Simulation summary

compound & space group & system & theory & remark & result \\
\hline
AlZnRhIr & F-43m, No. 216 & - & PBEsol+DMFT & - & largest persistent d-electron local moment in the paramagnet 0.044 μB; largest instantaneous d-shell magnetic moment 1.105 μB; quasiparticle mass enhancement 1.044 \\
dichromium boride (Cr2B) & I4/mcm, No. 140 & (100) slab, 10.2 Å film & PBEsol+DMFT & - & largest persistent d-electron local moment in the paramagnet 3.811 μB; largest instantaneous d-shell magnetic moment 4.000 μB \\
γ-manganese tetraphosphide & - & Fe_Mn (site 2 of 2), 1 in 8 & PBEsol+DMFT & - & largest persistent d-electron local moment in the paramagnet 0.734 μB; largest instantaneous d-shell magnetic moment 1.771 μB \\
NiPt5 (010) surface & Cmmm, No. 65 & 11.6 Å film & PBEsol+DMFT & - & largest persistent d-electron local moment in the paramagnet 0.500 μB; largest instantaneous d-shell magnetic moment 1.059 μB; quasiparticle mass enhancement 1.375 \\
CrCuGeS4 & C2/m, No. 12 & neutral V_Ge, 28-atom cell & PBEsol+DMFT & - & largest persistent d-electron local moment in the paramagnet 2.768 μB; largest instantaneous d-shell magnetic moment 3.086 μB \\
ZrTi3Se12 & Cm & - & PBEsol+DMFT & - & largest persistent d-electron local moment in the paramagnet 0.000 μB; largest instantaneous d-shell magnetic moment 1.509 μB \\
copper(I) hexafluoroantimonate (CuSbF6) & Fm-3m, No. 225 & neutral Cu_Sb, 32-atom cell & PBEsol+DMFT & - & largest persistent d-electron local moment in the paramagnet 0.977 μB; largest instantaneous d-shell magnetic moment 0.998 μB \\
Ni2Co & Immm, No. 71 & neutral V_Ni, 27-atom cell & PBEsol+DMFT & - & largest persistent d-electron local moment in the paramagnet 1.352 μB; largest instantaneous d-shell magnetic moment 1.778 μB \\
CuPdNi2Mn2 & I4/mmm, No. 139 & - & PBEsol+DMFT & - & largest persistent d-electron local moment in the paramagnet 3.760 μB; largest instantaneous d-shell magnetic moment 3.875 μB \\
dicalcium cuprate (Ca2CuO3) & Immm, No. 71 & H_O (next to 1 Cu), 16.7% H & PBEsol+DMFT & - & largest persistent d-electron local moment in the paramagnet 0.006 μB; largest instantaneous d-shell magnetic moment 0.259 μB \\
V2FePt6 & P-62m & neutral Pt-on-V antisite, 27-atom cell & PBEsol+DMFT & not the ground state & largest persistent d-electron local moment in the paramagnet 2.427 μB; largest instantaneous d-shell magnetic moment 2.727 μB \\
SnMo3S7Te & P3m1, No. 156 & - & PBEsol+DMFT & - & largest persistent d-electron local moment in the paramagnet 0.071 μB; largest instantaneous d-shell magnetic moment 1.760 μB \\
Ba4NiSbO8 & Cmmm & - & PBEsol+DMFT & - & largest persistent d-electron local moment in the paramagnet 1.049 μB; largest instantaneous d-shell magnetic moment 1.389 μB \\
NiPt4Fe4 (110) surface & I4/mmm, No. 139 & 11.4 Å film & PBEsol+DMFT & - & largest persistent d-electron local moment in the paramagnet 2.877 μB; largest instantaneous d-shell magnetic moment 3.001 μB \\
Fe3Ge & Pm-3m, No. 221 & - & PBEsol+DMFT & - & largest persistent d-electron local moment in the paramagnet 1.506 μB; largest instantaneous d-shell magnetic moment 2.176 μB \\
RuTiSi & P-62m, No. 189 & - & PBEsol+DMFT & - & largest persistent d-electron local moment in the paramagnet 0.096 μB; largest instantaneous d-shell magnetic moment 1.577 μB; quasiparticle mass enhancement 1.155 \\
ordered Ba0.5Ca0.5NiSi & P4mm, No. 99 & K_Ba, 1 in 4 & PBEsol+DMFT & - & largest persistent d-electron local moment in the paramagnet 0.053 μB; largest instantaneous d-shell magnetic moment 0.969 μB \\
Al3Cu3NbTa & P4mm, No. 99 & neutral Al_Nb, 32-atom cell & PBEsol+DMFT & - & largest persistent d-electron local moment in the paramagnet 0.241 μB; largest instantaneous d-shell magnetic moment 1.798 μB \\
B2 MnNi & Pm-3m, No. 221 & Li_Mn, 1 in 16 & PBEsol+DMFT & - & largest persistent d-electron local moment in the paramagnet 3.644 μB; largest instantaneous d-shell magnetic moment 3.776 μB \\
AlWO4 & C2/m, No. 12 & Fe_Al, 1 in 8 & PBEsol+DMFT & - & largest persistent d-electron local moment in the paramagnet 4.557 μB; largest instantaneous d-shell magnetic moment 4.607 μB \\
TaNbW2 & F-43m & Zr substituting for Ta, 25% Zr & PBEsol+DMFT & - & largest persistent d-electron local moment in the paramagnet 0.102 μB; largest instantaneous d-shell magnetic moment 1.715 μB \\
Pd8CoMn2 & C2/m, No. 12 & - & PBEsol+DMFT & - & largest persistent d-electron local moment in the paramagnet 4.028 μB; largest instantaneous d-shell magnetic moment 4.115 μB \\
PdFeYSi2 (100) surface & I-4m2, No. 119 & 7.9 Å film & PBEsol+DMFT & - & largest persistent d-electron local moment in the paramagnet 1.182 μB; largest instantaneous d-shell magnetic moment 2.005 μB; quasiparticle mass enhancement 1.829 \\
CrTi3Zr2N6 & Amm2, No. 38 & neutral V_N (site 3 of 6), 24-atom cell & PBEsol+DMFT & - & largest persistent d-electron local moment in the paramagnet 2.385 μB; largest instantaneous d-shell magnetic moment 2.836 μB \\